Computed values

1. zinc blende AlN with Sc on 41.7% of the cation sites, stress-free, one quasi-random Al28Sc20N48 cell: DFT-PBEsol (remark: the same calculation in HSE06 missed its lab check) calculated band gap (counting any defect levels) 2.72 eV
2. aqueous oxidation of the Si-Si bond of SiH(OSiH3)2-SiH3 (a cluster model of silicon's native oxide) by HO2⁻, 3 further explicit waters, etchant at 1 mol/L, multistep oxidation: ωB97M-V/C-PCM//B3LYP-D4 (remark: this method missed its lab check; no saddle was found, so a constrained structure stands in for it; in ωB97M-V/SMD it lies below a neighboring minimum, so is no barrier from that side) Gibbs energy of the first transition state relative to the separated reactants (Si-O forms, 25 °C) 20.4 kJ/mol
3. N_O defect in a-In-Zn-O (In/Zn = 2/1), at an O site originally bonded to Zn at 1.98 Å, In at 2.12 Å, In at 2.12 Å, In at 2.59 Å: DFT (r2SCAN) (remark: a learned potential made the glass; not checked against measurements, and a related check on crystals missed; the RPA puts such levels lower in energy; one site in one model; in a larger cell the conduction band may take its electrons) transition level below conduction band (+1/-1) 0.37 eV
4. ZnTe (F-43m, #216), 30° Shockley partial dislocation, Burgers vector 1/6⟨112⟩, line along ⟨110⟩, glide plane (111), lowest core structure found, dipole array with cores 21 Å apart: HSE06 on r2SCAN geometries (remark: this method missed its lab check) highest filled level above the bulk valence band (over both cores, with a bulk gap of 2.24 eV) 0.50 eV, lowest empty level above the bulk valence band (over both cores, with a bulk gap of 2.24 eV) 2.08 eV